RhCu$_4$ (R$\bar{3}$m) was studied in r2SCAN, where its mean surface energy of the equilibrium shape equals 1.734 J/m², its flatness of the equilibrium shape equals 1, its elongation of the equilibrium shape equals 1, its sphericity of the equilibrium shape equals 0.94 and its formation energy of a 5 nm particle equals 0.195 eV per atom.
Within r2SCAN, TiW7 (Im-3m) is found to have a mean surface energy of the equilibrium shape of 3.51 J/m², a flatness of the equilibrium shape of 1, an elongation of the equilibrium shape of 1, a sphericity of the equilibrium shape of 0.96 and a formation energy of a 5 nm particle of 0.374 eV per atom.
Ag$_2$ZnSnS$_4$ (I$\bar{4}$2m) (face: (0 0 1)) was studied in r2SCAN, where its mean surface energy of the equilibrium shape equals 0.47 J/m², its share of the equilibrium shape on its main form of face equals 20 %, its flatness of the equilibrium shape equals 1.19, its elongation of the equilibrium shape equals 1, its sphericity of the equilibrium shape equals 0.95 and its formation energy of a 5 nm particle equals -0.395 eV per atom.
Within PBEsol, BaLaO (P4/nmm) is found to have a mean surface energy of the equilibrium shape of 0.47 J/m², a flatness of the equilibrium shape of 1.223, an elongation of the equilibrium shape of 1, a sphericity of the equilibrium shape of 0.92 and a formation energy of a 5 nm particle of -1.712 eV per atom.
Within r2SCAN, FeCo$_4$Al (P3m1) is found to have a mean surface energy of the equilibrium shape of 2.42 J/m², a flatness of the equilibrium shape of 1.01, an elongation of the equilibrium shape of 1, a sphericity of the equilibrium shape of 0.95 and a formation energy of a 5 nm particle of -0.009 eV per atom.
Within r2SCAN, La$_2$FeC (Immm) is found to have a mean surface energy of the equilibrium shape of 0.75 J/m², a share of the equilibrium shape on its main form of face of 48 %, a flatness of the equilibrium shape of 2.45, an elongation of the equilibrium shape of 1.2, a sphericity of the equilibrium shape of 0.80 and a formation energy of a 5 nm particle of 0.025 eV per atom.
Within r2SCAN+rVV10, Pd5AgSi (P4/mmm) is found to have a mean surface energy of the equilibrium shape of 1.787 J/m², a share of the equilibrium shape on its main form of face of 30 %, a flatness of the equilibrium shape of 1.07, an elongation of the equilibrium shape of 1, a sphericity of the equilibrium shape of 0.97 and a formation energy of a 5 nm particle of -0.137 eV per atom.
Cs$_2$SiAs$_2$ (Ibam) was studied in r2SCAN+rVV10, where its mean surface energy of the equilibrium shape equals 0.27 J/m², its share of the equilibrium shape on its main form of face equals 40 %, its flatness of the equilibrium shape equals 1.08, its elongation of the equilibrium shape equals 2.01, its sphericity of the equilibrium shape equals 0.86 and its formation energy of a 5 nm particle equals -0.538 eV per atom.
Within r2SCAN, V$_2$C (P$\bar{3}$m1) is found to have a mean surface energy of the equilibrium shape of 2.82 J/m², a share of the equilibrium shape on its main form of face of 63 %, a flatness of the equilibrium shape of 1.04, an elongation of the equilibrium shape of 1, a sphericity of the equilibrium shape of 0.90 and a formation energy of a 5 nm particle of -0.307 eV per atom.
Cu2Ni3Se8 (R-3m) was studied in r2SCAN+rVV10, where its mean surface energy of the equilibrium shape equals 0.36 J/m² and its elongation of the equilibrium shape equals 1.
CuNb$_2$Te$_4$ (P2$_1$/m) was studied in r2SCAN+rVV10, where its mean surface energy of the equilibrium shape equals 0.36 J/m², its share of the equilibrium shape on its main form of face equals 56 %, its flatness of the equilibrium shape equals 2.6, its elongation of the equilibrium shape equals 1.19, its sphericity of the equilibrium shape equals 0.75 and its formation energy of a 5 nm particle equals -0.352 eV per atom.
Ca2Mg3Al (P63/mmc) was studied in r2SCAN+rVV10, where its mean surface energy of the equilibrium shape equals 0.849 J/m², its share of the equilibrium shape on its main form of face equals 31 %, its flatness of the equilibrium shape equals 1, its elongation of the equilibrium shape equals 1.06, its sphericity of the equilibrium shape equals 0.97 and its formation energy of a 5 nm particle equals -0.010 eV per atom.
Within r2SCAN+rVV10, Bi$_2$AsSe$_2$ (C2/m) is found to have a mean surface energy of the equilibrium shape of 0.47 J/m², a share of the equilibrium shape on its main form of face of 39 %, a flatness of the equilibrium shape of 1.69, an elongation of the equilibrium shape of 1.02, a sphericity of the equilibrium shape of 0.87 and a formation energy of a 5 nm particle of -0.176 eV per atom.
Within PBEsol, RuGe$_2$ (C2/m) is found to have a mean surface energy of the equilibrium shape of 1.41 J/m², a share of the equilibrium shape on its main form of face of 18 %, a flatness of the equilibrium shape of 1.18, an elongation of the equilibrium shape of 1.11, a sphericity of the equilibrium shape of 0.93 and a formation energy of a 5 nm particle of -0.140 eV per atom.
LaRu$_2$GeN (Cmcm) was studied in r2SCAN, where its mean surface energy of the equilibrium shape equals 1.471 J/m², its share of the equilibrium shape on its main form of face equals 59 %, its flatness of the equilibrium shape equals 1, its elongation of the equilibrium shape equals 1.2, its sphericity of the equilibrium shape equals 0.93 and its formation energy of a 5 nm particle equals -0.517 eV per atom.
Fe$_3$Co$_4$ (I4/mmm) was studied in r2SCAN, where its mean surface energy of the equilibrium shape equals 2.65 J/m², its share of the equilibrium shape on its main form of face equals 30 %, its flatness of the equilibrium shape equals 1.01, its sphericity of the equilibrium shape equals 0.96 and its formation energy of a 5 nm particle equals 0.157 eV per atom.